compound & space group & system & functional & remark & result \\
\hline
In$_{2}$Cu$_{2}$Au$_{2}$PtPd & C222 & - & r²SCAN & - & ΔH$_{f}$ -0.27 eV/atom \\
GeSi$_{6}$C$_{7}$ & I$\bar{4}$m2 & - & r²SCAN & without LO-TO splitting & top zone-centre optical mode 951 1/cm \\
Ru$_{3}$As$_{2}$ & P$\bar{3}$m1 & - & rMS-RPBEl & - & average volume per atom 15.1 Å^3/atom \\
Zn$_{8}$SO$_{7}$ & P3m1 & - & r²SCAN & - & average volume per atom 12.6 Å^3/atom \\
V$_{2}$Zr$_{2}$CN & P2/m & - & HSE06 & - & ΔH$_{f}$ -0.88 eV/atom \\
W2SnS3Se3 & Cm & +1.6% biaxial strain in the (001) plane, other dimensions held & r2SCAN+D3(BJ) & - & mean NN distance 2.496 Å; min. S–1NN distance 2.444 Å; distance from sulfur to the furthest atom in its first coordination sphere 2.724 Å \\
Li$_{2}$TeI$_{6}$ & P$\bar{3}$1m & - & HSE06+D3 & - & computed smallest direct gap 2.543 eV \\
In$_{2}$SMoO$_{8}$ & Cmmm & - & r²SCAN & - & average volume per atom 11.0 Å^3/atom \\
Al$_{3}$InP$_{3}$Sb & P3m1 & - & r²SCAN & - & lowest ω$_{opt}$(Γ) (< 0 if imaginary) 51.24 1/cm \\
HfSnS4 & P-3m1 & +1.5% biaxial strain in the (0001) plane & LDA & - & computed energy gap 0.64 eV \\
AgSr$_{2}$O$_{2}$Cl & R$\bar{3}$m & - & PBEsol & - & lowest ω$_{opt}$(Γ) (< 0 if imaginary) 54.35 1/cm; mean clamped-ion dielectric constant 3.800; mean phonon thermal conductivity κ$_{ph}$ at a temperature of 300 K 3.912 W/m·K; in-plane (⊥ c) lattice thermal conductivity at room temperature 4.238 W/m·K; lattice contribution to the c-axis thermal conductivity at room temperature 3.260 W/m·K; isotopically pure lattice thermal conductivity κ$_{pure}$ at room temperature, averaged over x, y and z 3.953 W/m·K \\
Sc2C & Pnnm & - & MACE-MPA-0 (machine-learned potential) & doubtful & average volume per atom 16.8 Å^3/atom \\
Sr$_{6}$S$_{5}$Te & C2/m & - & r²SCAN & without LO-TO splitting & top zone-centre optical mode 245 1/cm \\
Y$_{2}$MgSiO$_{6}$ & R$\bar{3}$ & - & vdW-DF-cx & - & computed smallest direct gap 5.244 eV \\
RuRbKSe$_{2}$Cl$_{4}$ & I$\bar{4}$m2 & - & SCAN+rVV10 & - & computed smallest direct gap 0.514 eV \\
Hg$_{4}$Pb$_{2}$Se$_{3}$S$_{3}$ & P1 & (001)-plane biaxial strain: +3% & PET-OMAD-S (machine-learned potential) & - & average volume per atom 29.7 Å^3/atom \\